First-principles data

crystal; space group; system; functional; result
HfZrTiN₃; No. 44; neutral Vac_N (site 1 of 3), 30-atom simulation cell; GGA-PBEsol; density of states within about 0.4 eV of the Fermi level 0.388 states/eV per atom
B2 MgPd(110) slab; -; thickness t = 11.3 Å; WC; calculated band gap 0.00 eV